{"compound": "2H-tungsten diselenide", "space_group": "#194", "system": "Ru dopant on a W site", "method": "HSE06", "remark": "a lower state may be missing", "lowest charge state that is stable [e]": -1}
{"compound": "diamond cubic Si", "space_group": "Fd-3m", "system": "interstitial C", "method": "DD-RSH-CAM", "remark": "a charge may not be stable; a lower state may be missing; this method missed its lab check", "lowest charge state that is stable [e]": -1}
{"compound": "3R-MoS2", "space_group": "R3m", "system": "Mg on Mo's site", "method": "DD-RSH-CAM", "remark": "a charge may not be stable", "lowest charge state that is stable [e]": -3}
{"compound": "Al₇BN₈", "space_group": "#8", "system": "Sb dopant on an Al site, atomically ordered alloy, substitution at the 4b Wyckoff site, 4 neighbouring N atoms, average site–N distance 1.90 Å", "method": "DD-RSH-CAM", "remark": "the carriers may be the host's own; a charge may not be stable", "lowest charge state that is stable [e]": -3}
{"compound": "monoclinic arsenic triselenide", "space_group": "#14", "system": "interstitial Ta atom", "method": "HSE06", "remark": "a lower state may be missing; a further charge may be stable; this method missed its lab check", "lowest charge state that is stable [e]": -1}
{"compound": "WO₃ (tungsten trioxide)", "space_group": "#14", "system": "Ru dopant on a W site", "method": "HSE06", "remark": "a charge may not be stable; a lower state may be missing", "lowest charge state that is stable [e]": -4}
{"compound": "2H-molybdenum diselenide", "system": "In dopant on a Mo site", "method": "HSE06", "remark": "a charge may not be stable; not checked against measurements", "lowest charge state that is stable [e]": -2}
{"compound": "diamond-cubic germanium", "space_group": "#227", "system": "interstitial Ta atom", "method": "r²SCAN with HSE06 band edges", "remark": "a lower state may be missing; this method missed its lab check", "lowest charge state that is stable [e]": 0.00}
{"compound": "α-AlF3", "space_group": "R-3c", "system": "interstitial Cl", "method": "HSE06", "remark": "a lower state may be missing; the guest may have taken a host atom's site; this method missed its lab check", "lowest charge state that is stable [e]": -1}
{"compound": "cubic indium phosphide", "space_group": "#216", "system": "Ge dopant on a P site", "method": "DD-RSH-CAM", "remark": "this method missed its lab check", "lowest charge state that is stable [e]": -1}
{"compound": "β-silicon carbide", "system": "Er dopant on a C site", "method": "r²SCAN with HSE06 band edges", "remark": "a lower state may be missing; this method missed its lab check", "lowest charge state that is stable [e]": 0.00}
{"compound": "rock-salt magnesium oxide", "system": "interstitial Ar atom", "method": "r²SCAN with HSE06 band edges", "remark": "the carriers may be the host's own; a lower state may be missing", "lowest charge state that is stable [e]": 0.00}
{"compound": "wurtzite BeO", "space_group": "P63mc", "system": "interstitial Mo", "method": "DD-RSH-CAM", "remark": "a lower state may be missing; a further charge may be stable; this method missed its lab check", "lowest charge state that is stable [e]": -4}
{"compound": "quartz (silica)", "space_group": "#154", "system": "Fe dopant on a Si site", "method": "DD-RSH-CAM", "remark": "this method missed its lab check", "lowest charge state that is stable [e]": -2}
{"compound": "CuAu-ordered Ga₀.₅Al₀.₅As", "system": "interstitial Mg atom, ordered phase of the alloy", "method": "DD-RSH-CAM", "remark": "a further charge may be stable; a lower state may be missing; the guest may have taken a host atom's site; this method missed its lab check", "lowest charge state that is stable [e]": 0.00}
{"compound": "Cu2O", "space_group": "Pn-3m", "system": "P on Cu's site", "method": "r²SCAN with HSE06 band edges", "remark": "a charge may not be stable", "lowest charge state that is stable [e]": -2}
{"compound": "ZrO2", "space_group": "P42/nmc", "system": "Pt on Zr's site", "method": "r²SCAN with HSE06 band edges", "remark": "a further charge may be stable", "lowest charge state that is stable [e]": -4}
{"compound": "YAG (Y3Al5O12)", "space_group": "Ia-3d", "system": "W on Y's site", "method": "HSE06", "remark": "the carriers may be the host's own; a charge may not be stable", "lowest charge state that is stable [e]": -1}
{"compound": "α-silicon nitride", "space_group": "#159", "system": "H dopant on a N site, site 2a, first coordination shell 3 × Si, average site–Si distance 1.73 Å", "method": "HSE06", "remark": "a further charge may be stable; the carriers may be the host's own; a charge may not be stable", "lowest charge state that is stable [e]": -4}
{"compound": "ordered Ge₀.₂₅Si₀.₇₅", "space_group": "#115", "system": "Cd dopant on a Ge site, ordered phase of the alloy", "method": "DD-RSH-CAM", "remark": "a charge may not be stable; a further charge may be stable; this method missed its lab check", "lowest charge state that is stable [e]": -2}
{"compound": "ordered In₀.₁₂₅Al₀.₈₇₅N", "space_group": "#8", "system": "As dopant on a N site, alloy with ordered site occupancy, 2a crystallographic site with 4 adjacent aluminum atoms, 1.94 Å away on average", "method": "HSE06", "remark": "a further charge may be stable", "lowest charge state that is stable [e]": 0.00}
{"compound": "zinc-blende gallium phosphide", "system": "interstitial Zn atom", "method": "HSE06", "remark": "a lower state may be missing; the guest may have taken a host atom's site; a further charge may be stable; this method missed its lab check", "lowest charge state that is stable [e]": 0.00}
{"compound": "ordered In₀.₇₅Al₀.₂₅As", "space_group": "#215", "system": "interstitial Cr atom, ordered phase of the alloy", "method": "r²SCAN+rVV10 with HSE06 band edges", "remark": "a lower state may be missing; a further charge may be stable", "lowest charge state that is stable [e]": 0.00}
{"compound": "ordered InAs₀.₂₅P₀.₇₅", "space_group": "#215", "system": "interstitial W atom, ordered phase of the alloy", "method": "DD-RSH-CAM", "remark": "a lower state may be missing; a further charge may be stable; this method missed its lab check", "lowest charge state that is stable [e]": 0.00}